Computed values

[Ziman's formula (on r²SCAN's electron-phonon coupling, with PBEsol's spin-orbit correction)] Ir2Mg3P2 (Cmcm): phonon-limited temperature coefficient of resistivity α (300 K) = 0.369 % per K
[Ziman's formula (on r²SCAN's electron-phonon coupling, with PBEsol's spin-orbit correction)] AlHf4P (I422): phonon-limited temperature coefficient of resistivity α (300 K) = 0.360 % per K